Compound & Symmetry & System & Theory & Remark & Result \\
\hline
LaCrS3 & Pnma & (010) surface, 3.8 Å film & HSEsol & - & largest local magnetic moment (spin contribution) 2.859 μ_B \\
Mg$_{3}$Y$_{3}$RhCuZn & No. 143 & lanthanum incorporated on the yttrium sublattice, substituted fraction x = 1/9 & r2SCAN+SOC & - & DOS within ~0.4 eV of E$_{F}$ 0.735 states/eV per atom \\
Sc$_{5}$Ru$_{4}$Au & No. 123 & - & PET-MAD-S 1.6 (machine-learned potential) & - & volume 16.9 Å³ per atom \\
MnPdTe$_{4}$ & No. 12 & - & DFT (r2SCAN) & - & DOS within ~0.2 eV of E$_{F}$ 0.430 states/eV per atom; spin polarization P close to the Fermi level 27.20 %; largest local magnetic moment (spin contribution) 3.769 μ_B \\
(001)-oriented CuGaOS surface & No. 14 & thickness t = 8.8 Å & r2SCAN+SOC & - & calculated smallest direct gap 1.469 eV \\
In2Sn7 & P-31m & (10-10) surface, 9.9 Å film & DFT (LDA) & doubtful: the cells may differ in a second way, such as a distortion that only some of them made, so their differences needn't come from the stated change & E$_{vac}$ − E$_{F}$ 3.99 eV \\
InGa$_{2}$Te$_{2}$Se & No. 8 & 2D sheet, layer count 1 & PET-MAD-S 1.6+D3(BJ) (machine-learned potential) & - & formation energy -0.43 eV atom⁻¹ \\
La2Ir3Ga & R-3m & neutral La vacancy, 24-atom cell, from the pure elements & DFT (r2SCAN) & - & E$_{f}$ 2.23 eV \\